First-principles data

[MACE-MPA-0 (machine-learned potential)] ordered Mg0.5Zn0.5O (R-3m), +0.5% uniaxial strain along [11-20]: E_strained − E_unstrained = 0.170 meV per atom, uniaxial tensile stress (negative in compression) = 1.102 GPa
[PBEsol] Cu3Ag3Sn2 intermetallic (Pmm2), +2% biaxial strain in the (001) plane, other dimensions held (remark: doubtful): E_strained − E_unstrained = 8.452 meV per atom